MnIn(BF4)F2 [C2] | r2SCAN + SOC | magnetic anisotropy constant 0.0007 MJ/m³ | magnetic anisotropy energy 0.0007 meV per magnetic atom
In7GaP8 [F-43m], neutral gallium vacancy, Ga-rich | r2SCAN+rVV10 (remark: ends as P on Ga's site beside a vacancy of P) | change of net moment 0.9 μB
orthorhombic Bi2Se3 [Pnma], holes | HSE06 + SOC | highest power factor over relaxation time (with a coefficient of at least 100 microvolt per K, 300 K) 11 ×10¹⁰ W/(m K² s)
Sb4O5Cl2 [P21/c], electrons | HSE06 + SOC | highest power factor over relaxation time (600 K) 17 ×10¹⁰ W/(m K² s)
Si2N2O [Cmc21], S migration by the vacancy mechanism, orthorhombic, on N's site, paired with a vacancy of N, charge +2 | HSE06 (remark: r2SCAN's barrier changed by -0.34 eV from the smaller supercell to the larger, so it may not be converged in the cell's size; Of the many placings with an O atom on a site of N, only 15 close ones were among the starts) | migration barrier (along [0 0 1]) 5.36 eV | top of the highest hop in which the guest moves 4.75 eV
Rb4CmF10 [P-1] | r²SCAN | net spin moment (with spin-orbit coupling) 3.83 μB per formula unit
Tl3Np2TiS6 [C2/m] | r2SCAN shifted to the HSE06 gap | direct absorption at 589 nm 16 per μm
CrCo4Ga3 [P4/mmm] | r2SCAN + SOC | orbital moments (spins along c, Cr) -0.006 μB | orbital moments (spins along a, Cr) 0.000 μB
FrUS2 [P63/mmc] | r2SCAN+rVV10 | calculated whole band gap of the insulating spin 3.10 eV
LiSi2N3 [Cmc21], praseodymium incorporated on the lithium sublattice | HSE06 (remark: further charges may be stable; 4f levels left out) | transition level above valence band (-2/-4) 6.39 eV | transition level below conduction band (-2/-4) 0.12 eV
Cr2Fe3Rh4 [C2/m] | r2SCAN + SOC | orbital moments (spins along b, Cr) 0.007 μB | orbital moments (spins along [0.09 0 1], Cr) 0.013 μB
Mo3Cr [Fm-3m] | r²SCAN | Curie temperature 538 K | mean field temperature 555 K | Curie Weiss temperature 555 K | magnon bandwidth 299 meV
alpha-quartz GeO2 [P3121], Al on Ge's site next to interstitial H | PBE0 | transition level above valence band (+1/0) 1.01 eV
2H-tungsten disulfide, tungsten-on-sulfur antisite defect | r2SCAN+rVV10 with HSE06 band edges (remark: further charges may be stable) | zero phonon line (electron capture at charge +1) 0.98 eV | relaxation energy (electron capture at charge +1) 0.11 eV | mean phonon energy (electron capture at charge +1) 19 meV | emission peak if radiative (electron capture at charge +1) 0.87 eV | emission width at 300 K (electron capture at charge +1) 0.18 eV
Mn2Co5SiB2 [P4/mbm] | r2SCAN + SOC | magnetic anisotropy constant 0.66 MJ/m³ | magnetic anisotropy energy 0.058 meV per magnetic atom | magnetic anisotropy field 1.5 T | magnetic hardness parameter 0.80 | bound on the energy product 259 kJ/m³
Mg2NbNi9 [P4/mmm] | r2SCAN + SOC | magnetic anisotropy constant 0.12 MJ/m³ | magnetic anisotropy energy 0.028 meV per magnetic atom
SrIr2Al3 [Cmcm], 193Ir Mössbauer spectrum | r²SCAN | quadrupole splitting (Ir) -4.84 mm/s | field gradient Vzz (Ir) -31.4 ×10²¹ V/m² | field gradient's asymmetry (Ir) 0.04
LaIrCuGe2 [I-4m2] | r²SCAN | field gradient Vzz (Ir) -15.2 ×10²¹ V/m² | field gradient's asymmetry (Ir) 0.00
ThAu [Cmcm] | r²SCAN | field gradient's asymmetry (Th) 0.26 | field gradient Vzz (Au) 24.0 ×10²¹ V/m² | field gradient's asymmetry (Au) 0.50
MnP4O11 [P21/c], at 300 K | r2SCAN+U | lattice thermal conductivity 1.2 W/(m K) | isotopically pure lattice thermal conductivity 1.2 W/(m K) | lattice thermal conductivity in 100 nm grains 1.1 W/(m K) | lattice thermal diffusivity 0.63 mm²/s | heat capacity weighted anharmonic linewidth percent of frequency 2.9
Ca2AuGe2Si [Fmmm] | r²SCAN | field gradient Vzz (Au) 30.1 ×10²¹ V/m² | field gradient's asymmetry (Au) 0.27 | quadrupole coupling size (Au) 398 MHz | highest NQR line (Au) 202 MHz | field gradient's asymmetry (Ge) 0.13
Bi2Ge3S6 [C2/m] | HSE06 + SOC | undoped Seebeck coefficient (third, 300 K) 284 μV/K | undoped Seebeck coefficient (third, 600 K) 332 μV/K | undoped Seebeck coefficient (third, 900 K) 297 μV/K
SnGe7Te8 [R3m], Gd on Sn's site | r2SCAN+rVV10 with HSE06 band edges (remark: further charges may be stable; 4f levels left out) | transition level above valence band (+1/0) 0.55 eV | transition level below conduction band (+1/0) 0.00 eV
amorphous Zr67Nb18P15 | r²SCAN (remark: a learned potential made the glass) | Young's modulus 86.590 GPa
Pd6PtGa2 [Fmmm] | r²SCAN | field gradient Vzz (Pt) 7.15 ×10²¹ V/m² | field gradient's asymmetry (Pt) 0.46
Mn6Rh5Pt [Cmmm] | r²SCAN | field gradient Vzz (Pt) -2.80 ×10²¹ V/m² | field gradient's asymmetry (Pt) 0.36
orthorhombic La2TiO5, free carriers (electrons) | HSE06 + SOC | Seebeck coefficient at 300 K (doping 1e+21 per cm³) -83 μV/K
MgFeRh4Al2 [P4/mmm] | r2SCAN + SOC | magnetic anisotropy constant -0.11 MJ/m³ | magnetic anisotropy energy -0.073 meV per magnetic atom
NaLi3U2S6 [C2/m] | r²SCAN | cohesive energy 4.53 eV/atom | density 4.73 g/cm³
monoclinic silicon arsenide, arsenic vacancy, site 4i at 0.35 0 0.95 | DD-RSH-CAM (remark: further charges may be stable) | transition level above valence band (+1/0) 0.20 eV | transition level below conduction band (+1/0) 1.38 eV | transition level above valence band (0/-1) 0.59 eV | transition level below conduction band (0/-1) 0.99 eV
CsPO2S [P-1], at 300 K | r2SCAN+rVV10 | heat capacity weighted anharmonic linewidth percent of frequency 4.3
zinc-blende GeSi [F-43m], Ag on Ge's site | DD-RSH-CAM | transition level above valence band (-1/-2) 0.96 eV | transition level below conduction band (-1/-2) 0.04 eV